With r2SCAN, we obtain for the (11-20) surface of Ag6TeO6 in R-3 (5.1 Å film) (remark: doubtful: it includes the strain energy of another functional's geometry) a surface energy γ of 0.57 J/m².
Calculations on the (10-10) surface plane of hexagonal AlTaTi in P63/mmc, #194 (11.8 Å film) with PBEsol yield a surface energy γ of 2.56 J/m².
With BLYP, we obtain for the (001) surface plane of orthorhombic Ga2Os in Fddd, #70 (6.5 Å film) (remark: doubtful: it includes the strain energy of another functional's geometry) a surface energy γ of 1.05 J/m².
With r2SCAN+SOC, we obtain for the (100) surface of Nb3WMo2 in Cmmm (4.5 Å film) (remark: doubtful: it includes the strain energy of another functional's geometry) a surface energy γ of 2.75 J/m².